{"compound": "rhombohedral In4NPAs2", "space_group": "No. 160", "method": "r2SCAN", "DOS within ~0.4 eV of EF [states/eV per atom]": 0.068}
{"compound": "A15 Mo3Al", "space_group": "No. 223", "method": "RPBE", "DOS within ~0.4 eV of EF [states/eV per atom]": 0.450}
{"compound": "TaNbRu6", "space_group": "P4/mmm", "system": "Ag substituting for Ru (next to 8 Ru and 4 Ta), 1 in 24", "method": "PBEsol", "DOS within ~0.4 eV of EF [states/eV per atom]": 1.054}
{"compound": "fluorite-type Al2Cu", "system": "Co on the Cu site, 25% Co-doped", "method": "PBEsol", "DOS within ~0.4 eV of EF [states/eV per atom]": 0.386}
{"compound": "orthorhombic SnPb2SiGe4", "space_group": "No. 38", "method": "r2SCAN", "DOS within ~0.4 eV of EF [states/eV per atom]": 0.125}
{"compound": "rhombohedral RhPt", "space_group": "No. 166", "system": "Ni on the Pt site, 25% Ni-doped", "method": "PBE", "DOS within ~0.4 eV of EF [states/eV per atom]": 1.570, "spin polarization ratio near the Fermi energy [%]": -10.75, "largest on-site spin moment [μ_B]": 0.938}
{"compound": "cubic TaRu3", "space_group": "No. 221", "system": "neutral Ru vacancy defect, simulation box of 32 atoms", "method": "r2SCAN", "DOS within ~0.4 eV of EF [states/eV per atom]": 1.035}
{"compound": "trigonal HfTa2C3", "space_group": "No. 164", "system": "neutral C vacancy defect (next to 6 Ta), simulation box of 24 atoms", "method": "PBEsol", "DOS within ~0.4 eV of EF [states/eV per atom]": 0.286}
{"compound": "Nb2MoWS4Se4", "space_group": "Pm", "method": "SCAN", "DOS within ~0.4 eV of EF [states/eV per atom]": 0.450}
{"compound": "orthorhombic Mo5B2Si", "space_group": "No. 69", "system": "In on the Si site, site fraction 1/4", "method": "PBE", "DOS within ~0.4 eV of EF [states/eV per atom]": 0.618}
{"compound": "RuNi", "space_group": "R-3m", "system": "Pd substituting for Ni, 1 in 16", "method": "PBE", "DOS within ~0.4 eV of EF [states/eV per atom]": 1.480}
{"compound": "cubic HgLi3", "space_group": "No. 225", "method": "PBE", "DOS within ~0.4 eV of EF [states/eV per atom]": 0.427}
{"compound": "orthorhombic TiTaO4", "space_group": "No. 65", "method": "MS2", "remark": "doubtful", "DOS within ~0.4 eV of EF [states/eV per atom]": 0.420, "spin polarization ratio near the Fermi energy [%]": 53.60}
{"compound": "triclinic W2VMoSi8", "space_group": "No. 2", "method": "PBE", "DOS within ~0.4 eV of EF [states/eV per atom]": 0.249}
{"compound": "CaF2-type CoSi2", "system": "As on the Si site, site fraction 1/16", "method": "PBE", "DOS within ~0.4 eV of EF [states/eV per atom]": 0.309}
{"compound": "orthorhombic Ta5NbN6", "space_group": "No. 25", "system": "neutral Nb-on-Ta antisite (site 1 of 3), simulation box of 24 atoms", "method": "SCAN", "DOS within ~0.4 eV of EF [states/eV per atom]": 0.066}
{"compound": "BiNb2SbS4", "space_group": "P-3m1", "system": "Br substituting for S (site 2 of 2), 1 in 16", "method": "PBEsol", "remark": "doubtful", "DOS within ~0.4 eV of EF [states/eV per atom]": 0.279}
{"compound": "HfSTe", "system": "ultrathin sheet", "method": "PBE", "remark": "doubtful", "DOS within ~0.4 eV of EF [states/eV per atom]": 0.194}
{"compound": "NiAl7", "space_group": "P-1", "method": "PBEsol", "DOS within ~0.4 eV of EF [states/eV per atom]": 0.422}
{"compound": "trigonal MnFe5Se6", "space_group": "No. 164", "system": "In on the Fe site (site 2 of 3), 20% In-doped", "method": "PBE", "DOS within ~0.4 eV of EF [states/eV per atom]": 0.838, "spin polarization ratio near the Fermi energy [%]": -9.57, "net magnetic moment of the simulation cell (spin only) [μ_B]": 5.265, "largest on-site spin moment [μ_B]": 3.207}
{"compound": "Mo3ReS8", "space_group": "Cm", "method": "LDA", "remark": "doubtful", "DOS within ~0.4 eV of EF [states/eV per atom]": 0.339}
{"compound": "cubic Ag", "space_group": "No. 225", "method": "r2SCAN", "DOS within ~0.4 eV of EF [states/eV per atom]": 0.273}
{"compound": "TaNb3N4", "space_group": "P-6m2", "method": "r²SCAN+rVV10", "DOS within ~0.4 eV of EF [states/eV per atom]": 0.085}
{"compound": "cubic ScHfFe4", "space_group": "No. 216", "system": "neutral Sc-on-Fe antisite, simulation box of 24 atoms", "method": "PBEsol", "DOS within ~0.4 eV of EF [states/eV per atom]": 0.873, "spin polarization ratio near the Fermi energy [%]": 1.05, "net magnetic moment of the simulation cell (spin only) [μ_B]": 18.8, "largest on-site spin moment [μ_B]": 1.598}